hexagonal BaYZn₂Ge₂ (#194), copper-for-zinc substitution (CuZn), 1 out of 12 | DFT (PBEsol) (remark: doubtful: the cells may be in different spin or electronic states, so their differences needn't come from the stated change) | substitution energy: -0.07 eV
rhombohedral ZnAlAsS (#160), (11-20) facet, 5.9 Å thick film | DFT (r2SCAN) | ionization energy: 5.80 eV
trigonal Ir₂Pt (#164) | r²SCAN+SOC | density of states within about 0.2 eV of the Fermi level: 1.086 states/eV per atom | mean Fermi velocity: 4.734 10⁵ m/s
monoclinic Pd₃PtGe₂ (#15), (001) facet, 5.7 Å thick film | hybrid DFT (HSE06) | work function: 4.69 eV
orthorhombic Au₂Al (#36) | hybrid DFT (HSE06) | density of states within about 0.2 eV of the Fermi level: 0.227 states/eV per atom
B19 TiAu (Pmma), (100) surface, 4.6 Å film | hybrid DFT (HSE06) | density of states within about 0.2 eV of the Fermi level: 0.659 states/eV per atom | spin polarisation near the Fermi level: 40.79 % | largest spin moment on one atom: 1.418 μB
tetragonal Ti₂Ru₃Ga (#123) | DFT (r2SCAN) | volume: 14.1 Å³/atom
monoclinic InSeS (#14), mercury-for-indium substitution (HgIn), 1 out of 8 | hybrid DFT (HSE06) | calculated widest gap near the Fermi level: 1.564 eV | calculated gap between filled and empty levels: 0.000 eV
TaSi2 (P3212) | TASK | density of states within about 0.4 eV of the Fermi level: 0.266 states/eV per atom
Mn₂AlO₆, (10-10)-oriented film, ~8 Å thick, indexed on the ordered crystal's axes, outermost Mn replaced by Cr | DFT (r2SCAN) (remark: doubtful) | largest spin moment on one atom: 2.418 μB
Ag2In3 (C2/m), (110) surface, 9.0 Å film | HSEsol (remark: doubtful) | density of states within about 0.2 eV of the Fermi level: 0.286 states/eV per atom
Sr2CeO4 (Pbam) | hybrid DFT (HSE06) | lattice constant a: 6.097 Å | lattice constant b: 10.37 Å | lattice constant c: 3.593 Å | density: 5.548 g/cm³ | mean distance to the nearest neighbour: 2.302 Å | shortest distance between two atoms: 2.170 Å